DFT results

Crystal, Symmetry, Functional, Result
PdTeBrCl, P-1, DFT-r2SCAN, r2SCAN-calculated gap in the absence of spin-orbit effects 1.01 eV
FrTe2O6, R-3m, DFT-r2SCAN, E_form -1.3 eV per atom
Mg3FeAl8Si10O36, C2, r2SCAN+U shifted to the HSE06 gap, threshold energy for direct absorption of 1 per micrometer 6.31 eV; calculated absorption edge offset above E_g 2.08 eV; threshold energy for direct absorption of 10 per micrometer 8.07 eV; absorption coefficient at 589 nm from direct transitions 0.00 per μm; ideal solar conversion efficiency of a 0.5 micron thick PV cell without phonon-assisted absorption 0.0 %
La3Mg4Al2, C2/m, DFT-r2SCAN, E_form -0.2 eV per atom
Ca2Au5Al2, P4/mmm, DFT-r2SCAN, principal EFG component V_zz at the Al site 0.23 ×10²¹ V/m²; aluminum electric field gradient (EFG) asymmetry parameter 0.00; Al quadrupolar coupling constant C_Q (absolute value) 0.824 MHz; highest-frequency Al NQR line 0.247 MHz
C10H24Br3HgN, No. 2, r2SCAN+rVV10, electron effective mass m_n* (density of states) 1.5 m0; electron effective density of states (Nc) at 300 K 4.8e+19 cm⁻³; energy separation between the two lowest conduction bands 0.28 eV; hole effective mass m_h* 1.9 m0; valence-band density-of-states effective mass 3.4 m0; effective density of states in the valence band at 300 K 1.6e+20 cm⁻³
C7H19Cl2CuN3, No. 2, r2SCAN+rVV10, atomic volume 9 Å³/atom
Sb4Te2S, No. 166, r2SCAN+rVV10, L* (CIELAB colour) 83; CIE a* -2; CIELAB yellow-blue coordinate b* -3; C* (CIELAB color) 4
TiNb, P4/nmm, DFT-r2SCAN, net magnetic moment μ 0.0 μB per atom
Ti5InGa3, P63/mcm, DFT-r2SCAN, B_0 119 GPa
Y2TeSe2, No. 71, r2SCAN + spin-orbit coupling, spin splitting of the valence band 0.00 meV; α (VB spin splitting) 0.00 eV Å; conduction-band spin splitting Δ_c 0.00 meV; conduction-band spin-splitting coefficient α 0.00 eV Å
GaIn2Nb5, No. 140, DFT-r2SCAN, shear modulus of elasticity 79.0 GPa; modulus of elasticity in tension 203 GPa; Poisson's ratio 0.29; crystallographic density D_x 8.62 g/cc; bulk modulus of elasticity 157 GPa; A_U 0.16